reaction Si2H6* → 2 SiH3* on Si-terminated PtSi(011) (axes b < a < c) precovered with 15.8 Si per nm², slab area 1.58 × 10⁻¹⁴ cm² per cell / rev-vdW-DF2 (remark: the search may have missed a lower arrangement of the layer) / Si–Si separation in the transition state of the bond undergoing scission: 2.61 Å / rigid-slab imaginary frequency at the first-order saddle point, given as a positive number: 213 1/cm / Q_ads^TS (Bader, net): 0.00 e / ΔE_ZPE‡ for the forward reaction: -0.05 eV